First-principles data

CaHgBr2 (space group R-3m), (11-20) surface, 8.3 Å film by r2SCAN meta-GGA → conduction band minimum below the vacuum level 2.45 eV
Mo2Zn3O9 (space group P21/m, No. 11), As on the Mo site (AsMo) (site 2 of 2), 1 out of 4 by TASK → net magnetic moment of the simulation cell (spin only) 1 μ_B, largest local magnetic moment (spin contribution) 0.190 μ_B